Na4Ti11O24 (space group C2/m)
functional: r2SCAN, of the electrons alone, at long wavelengths
optical index n: 2.195
optical anisotropy Δn: 0.250

LaB2N3 (space group P63/mcm)
functional: r2SCAN, of the electrons alone, at long wavelengths
optical index n: 2.351
optical anisotropy Δn: 0.143

pyrite-type RuTe2
functional: r2SCAN, of the electrons alone, at long wavelengths
optical index n: 4.220
optical anisotropy Δn: 0.000

NaTaO3 (space group Fd-3m)
functional: r2SCAN, of the electrons alone, at long wavelengths
optical index n: 1.989
optical anisotropy Δn: 0.000